CsRbZn2P2 [#164], (11-20) face, 6.1 Å thick film
functional: r2SCAN+D3(BJ)-ATM
surface energy per unit area: 0.5 J/m2

Y2FeGa6 [Fm-3m], (111) surface, 19.8 Å film
functional: DFT (PBEsol)
surface energy per unit area: 1.2 J/m2

InSn3Se4 [#123], (110) face, 8.9 Å thick film
functional: HSE03
remark: doubtful: it includes the strain energy of another functional's geometry
surface energy per unit area: 0.2 J/m2

La2Pd6B [#164], (0001) face, 5.3 Å thick film
functional: HSE12s
remark: doubtful: it includes the strain energy of another functional's geometry
surface energy per unit area: 0.8 J/m2

CsCl-type ThSe, (110) face, 10.2 Å thick film
functional: r2SCAN+SOC
surface energy per unit area: 1.1 J/m2

NaCrSe2 [#160], (11-20) face, 9.3 Å thick film
functional: DFT (r2SCAN)
surface energy per unit area: 0.8 J/m2

Cu3Si2 [#166], (10-11) face, 9.3 Å thick film
functional: r2SCAN+D4
surface energy per unit area: 1.5 J/m2

InBP2 [#156], (11-20) face, 9.0 Å thick film
functional: rMS-RPBEl
remark: doubtful: it includes the strain energy of another functional's geometry
surface energy per unit area: -0.3 J/m2

HfZrAg [#123], (110) face, 6.8 Å thick film
functional: MS0
remark: doubtful: it includes the strain energy of another functional's geometry
surface energy per unit area: 1.9 J/m2

Pt3Ni7 [#25], (110) face, 6.3 Å thick film
functional: DFT (r2SCAN)
surface energy per unit area: 1.8 J/m2

Ca2Au6Sb [#164], (10-10) face, 16.5 Å thick film
functional: SevenNet-l3i5 (machine-learned potential)
surface energy per unit area: 0.6 J/m2

Fe2Co3Ga [#164], (10-10) face, 3.4 Å thick film
functional: PET-OMat-S (machine-learned potential)
surface energy per unit area: 2.3 J/m2